Simulation summary

Calculations on SrPbRu2O6 (I-42m) with DFT-PBE (remark: doubtful: it includes the strain energy of another functional's geometry) yield a formation energy of -1.38 eV/atom.

With PET-OMAD-S (machine-learned potential), we obtain for HgZn4Se3Te2 (R3m) a formation energy of -0.46 eV/atom.

Calculations on Mg4CdS5 (I-4m2) with DFT-PBE (remark: doubtful: it includes the strain energy of another functional's geometry) yield a formation energy of -1.24 eV/atom.

With DFT (LDA), we obtain for In2SiGeO7 (Cm) (remark: doubtful: it includes the strain energy of another functional's geometry) a formation energy of -2.22 eV/atom.

With MACE-MPA-0 (machine-learned potential), we obtain for Sc2InAlO6 (R3) a formation energy of -3.01 eV/atom.

With DFT (LDA), we obtain for Bi2Sb4Se6Te3 (C2/m) a formation energy of -0.19 eV/atom.

With revPBE+D3(BJ), we obtain for an isolated sheet of TlGa3Ge4Te4 (Cm) (1 layer) (remark: doubtful: it includes the strain energy of another functional's geometry) a formation energy of -0.04 eV/atom.

Calculations on K6MnCl8 (Fm-3m) with PET-OMat-S (machine-learned potential) yield a formation energy of -1.95 eV/atom.

Calculations on Ti2HfCN2 (Imm2) with DFT (LDA) (remark: doubtful: it includes the strain energy of another functional's geometry) yield a formation energy of -1.76 eV/atom.

With r²SCAN+D4, we obtain for Ca2N (R-3m) (remark: doubtful: it includes the strain energy of another functional's geometry) a formation energy of -0.92 eV/atom.

With r²SCAN+D3(BJ), we obtain for InAlSO2 (P1) a formation energy of -1.97 eV/atom.

With DFT (LDA), we obtain for MgSnCS (R3m) a formation energy of 0.35 eV/atom.

With DFT-PBE, we obtain for an isolated sheet of ZrPtSe4 a formation energy of -0.81 eV/atom.

With SevenNet-0 (machine-learned potential), we obtain for La2InGaO6 (R-3) a formation energy of -2.60 eV/atom.

Calculations on a sheet of BiInSb2Te6 (Cm) (1 layer) with DFT (LDA) (remark: doubtful: it includes the strain energy of another functional's geometry) yield a formation energy of -0.11 eV/atom.

Calculations on a sheet of Ge2SeTe (Pmc21) (1 layer) with r²SCAN+rVV10 yield a formation energy of 0.03 eV/atom.

With DFT (LDA), we obtain for 3R-NbSe2 (R3m) (remark: doubtful: it includes the strain energy of another functional's geometry) a formation energy of -0.89 eV/atom.

Calculations on Ta3Nb3C2N (P3) with DFT-PBEsol yield a formation energy of -0.77 eV/atom.

With DFT (LDA), we obtain for an isolated sheet of SnPtS4 (P2/m) (1 layer) (remark: doubtful: it includes the strain energy of another functional's geometry) a formation energy of -0.50 eV/atom.

With PET-MAD-S 1.6+D3(BJ) (machine-learned potential), we obtain for Cs2Pb2Br5Cl (I4/mmm) a formation energy of -1.68 eV/atom.

Calculations on MoSeTe (Pmn21) with PBE+D3(BJ) yield a formation energy of -0.40 eV/atom.

With DFT-PBE, we obtain for Ga2AsP (Cm) (remark: doubtful: it includes the strain energy of another functional's geometry) a formation energy of -0.38 eV/atom.

Calculations on Hf3TiC2N2 (P4mm) with DFT-PBE yield a formation energy of -1.36 eV/atom.

With DFT-PBEsol, we obtain for PtTe2 (P-3m1) (remark: doubtful: it includes the strain energy of another functional's geometry) a formation energy of -0.28 eV/atom. Measurements on it find a formation enthalpy of -14 kcal/mol (298 K).

Calculations on Cs4Cd3PbBr12 (Im-3m) with PET-OMat-S (machine-learned potential) yield a formation energy of -1.39 eV/atom.

Calculations on Ba2PCl (R-3m) with MACE-MPA-0 (machine-learned potential) yield a formation energy of -1.72 eV/atom.

With DFT (LDA), we obtain for MgCd2Hg2S2Te3 (Cm) a formation energy of -0.48 eV/atom.

Calculations on PtNiGeSi (P4mm) with MACE-MPA-0 (machine-learned potential) yield a formation energy of -0.36 eV/atom.

Calculations on Ca2AgSi (Amm2) with DFT (LDA) (remark: doubtful: it includes the strain energy of another functional's geometry) yield a formation energy of -0.35 eV/atom.

With AM05, we obtain for CrNi2S4 (Fd-3m) (remark: doubtful: it includes the strain energy of another functional's geometry) a formation energy of -0.37 eV/atom.

With SevenNet-0 (machine-learned potential), we obtain for PdIrCo3 (P2/m) a formation energy of 0.11 eV/atom.

With MACE-MPA-0+D3(BJ) (machine-learned potential), we obtain for ZrPtS2Se2 (Pm) a formation energy of -0.88 eV/atom.